Computed values

## monoclinic Ti₂SnO₅ (P2₁/c, monoclinic)
r2SCAN with independent particles and HSE06's gap results
high-frequency dielectric constant ε_∞ in the independent-particle approximation: 5.74
Abbe no.: 10.1
polarization-dependent absorption edge shift: 0.19 eV
theoretical maximum solar cell efficiency for a film 500 nm thick: 3.4 %
absorption coefficient at 589 nm: 0.00 per μm